At the HSE06 level, Li incorporated on the Hf sublattice in monoclinic hafnium(IV) oxide (charge -2, spin 1/2, about C1 symmetry, nucleus: Hf with 7 O at 2.04 to 2.26 Å, 4.76 Å from the atom with the most spin) (remark: this charge is never the stable one; the isotropic part lacks core polarization) shows a ¹⁷⁷Hf Fermi contact hyperfine interaction of 0.88 MHz and an axial part (A∥ − A_iso)/2 of the ¹⁷⁷Hf hyperfine tensor of 0.53 MHz.